First-principles data

When Sc2SbTe [P63/mmc] is calculated with r2SCAN+rVV10, harmonic, the single-axis r.m.s. atomic displacement √⟨u²⟩ of Te at T = 298 K (r2SCAN with van der Waals correction) is 0.0841 Å.

When Tb5Te7 [C2/m] is calculated with r2SCAN+rVV10, harmonic, the single-axis r.m.s. atomic displacement √⟨u²⟩ of Te at T = 298 K (r2SCAN with van der Waals correction) is 0.1083 Å.

We ran r2SCAN+rVV10, harmonic on Na2PtTe2 [Cmc21] and found that its single-axis r.m.s. atomic displacement √⟨u²⟩ of Te at T = 298 K (r2SCAN with van der Waals correction) is 0.1273 Å.

When sulvanite Cu3NbTe4 [P-43m] is calculated with r2SCAN+rVV10, harmonic, the single-axis r.m.s. atomic displacement √⟨u²⟩ of Te at T = 298 K (r2SCAN with van der Waals correction) is 0.1005 Å.

When ZnTeO4 [P2/c] is calculated with r2SCAN+rVV10, harmonic, the single-axis r.m.s. atomic displacement √⟨u²⟩ of Te at T = 298 K (r2SCAN with van der Waals correction) is 0.0559 Å.

When BiPtTe [P213] is calculated with r2SCAN+rVV10, harmonic, the single-axis r.m.s. atomic displacement √⟨u²⟩ of Te at T = 298 K (r2SCAN with van der Waals correction) is 0.0876 Å.

When Tb5SnTe5 [Cm] (element: Te) is calculated with r2SCAN+rVV10, harmonic, the single-axis r.m.s. atomic displacement √⟨u²⟩ of Te at T = 298 K (r2SCAN with van der Waals correction) is 0.0953 Å.

When Cu3TaTe4 (copper tantalum telluride) [P-43m] is calculated with r2SCAN+rVV10, harmonic, the single-axis r.m.s. atomic displacement √⟨u²⟩ of Te at T = 298 K (r2SCAN with van der Waals correction) is 0.1009 Å.

When Tb3Dy2Te6 [C2/m] is calculated with r2SCAN+rVV10, harmonic, the single-axis r.m.s. atomic displacement √⟨u²⟩ of Te at T = 298 K (r2SCAN with van der Waals correction) is 0.0963 Å.